Computed values

Crystal & Space group & System & Theory & Remark & Result \\
\hline
LuWO4 & P2/c & (010) face, d_slab = 16.4 Å & HSE03 & - & computed band gap 0.00 eV \\
Ba6RhSb2 & P31m & - & DFT-LDA & - & DOS near E_F (about ±0.4 eV) 0.855 states/eV per atom \\
Zr2FePtAs2 & I-42d & - & DFT (PBEsol) & - & heat of formation -0.89 eV/atom \\
ordered Zr0.75Ti0.25Se2 & R-3m & In-on-Zr substitution, 1 of 6 replaced & r2SCAN+D3(BJ) & - & cell parameter a 7.454 angstrom; lattice parameter c 18.84 angstrom; mean distance between the dopant and its 6 nearest neighbours 2.737 angstrom; volume change per atom -0.381 % \\
ilmenite-type zinc metasilicate & R-3 & (11-20) face, d_slab = 9.5 Å & optB88-vdW & - & ionization energy 7.17 eV \\
scandium oxybromide & Pmmn & atomically thin sheet, thickness 1 layer & r2SCAN+D3(BJ) & - & E_vac − E_CBM 3.86 eV \\
RhTeBr & P3m1 & sheet, 1 layer & HISS & - & computed band gap 2.84 eV \\
ZrMo3S5Te3 & P3m1 & neutral Te-on-S antisite defect (site 2 of 5), supercell size: 36 atoms & r2SCAN+D3(BJ) & - & DOS near E_F (about ±0.4 eV) 0.185 states/eV per atom; spin polarization near the Fermi level 29.89 %; largest on-site spin moment 0.330 Bohr magnetons \\
Ti3CrAl2C2 & P3m1 & - & r2SCAN+SOC & - & DOS near E_F (about ±0.4 eV) 0.468 states/eV per atom \\
La2Co7PtSi2 & C2/m & - & MACE-MPA-0 (machine-learned potential) & - & polycrystalline transverse sound velocity 2.400 km s⁻¹; Debye temperature (elastic) 326.1 K \\
Ti3S5Te & P3m1 & Sb-on-Te substitution, 1 of 4 replaced & rVV10 & - & DOS near E_F (about ±0.4 eV) 0.440 states/eV per atom \\
Hf2TiS4Se2 & Cm & - & HSE06+D3 & - & volume 22.6 A^3/atom \\
Sc2NiAs & Amm2 & (010) face, d_slab = 9.1 Å & r2SCAN+rVV10 & - & γ_surf 1.93 J m-2 \\
SrCa2Ga2 & P4/mbm & (101) face, d_slab = 7.7 Å & BLYP & - & work function φ 1.73 eV \\
Co2PdNi5 & R3m & - & DFT (PBEsol) & - & DOS near E_F (about ±0.4 eV) 1.333 states/eV per atom; spin polarization near the Fermi level -63.57 %; largest on-site spin moment 1.755 Bohr magnetons \\
Ti6NiAs2 & - & (10-10) film, about 12 Å thick (on the ordered crystal's own axes), with Nb for the outermost Ti & DFT (PBEsol) & - & DOS near E_F (about ±0.2 eV) 1.087 states/eV per atom \\
Ba4Ag3Ga & Pmm2 & - & mBEEF & - & DOS near E_F (about ±0.4 eV) 0.792 states/eV per atom \\
ordered Sc2Te2.75Se0.25 & C2 & - & DFT (PBEsol) & - & volume 27.9 A^3/atom \\
Ca6NbO8 & I4/mmm & neutral C interstitial, relative to the pure elements, supercell of 30 atoms & AM05 & doubtful: it includes the strain energy of another functional's geometry & ΔE_f 1.38 eV \\
ordered Hf0.25Zr0.5Ti0.25N & I-4m2 & neutral N monovacancy (next to 2 Hf, 1 Ti and 3 Zr), supercell size: 32 atoms & BEEF-vdW & - & DOS near E_F (about ±0.4 eV) 0.409 states/eV per atom \\
MgPd9Cu2 & P4/mmm & Zn-on-Cu substitution, 1 of 8 replaced & HSE06 hybrid DFT & - & substitution energy E_sub -1.22 eV \\
titanium(IV) sulfide & I4_1/amd & In-on-Ti substitution, 1 of 8 replaced & GFN1-xTB (tight binding) & - & computed ε(lowest unoccupied) − ε(highest occupied) 0.000 eV \\
L12 FePd3 & Pm-3m & Pt substituting for Fe, 1 in 8 & DFT-LDA & - & DOS near E_F (about ±0.4 eV) 1.148 states/eV per atom; spin polarization near the Fermi level -43.08 %; M_tot per cell 30.28 Bohr magnetons; largest on-site spin moment 3.206 Bohr magnetons \\
RbKSc2S4 & P-6m2 & Ca substituting for Sc, 1 in 8 & rev-vdW-DF2 & doubtful: it includes the strain energy of another functional's geometry & substitution energy E_sub 1.83 eV \\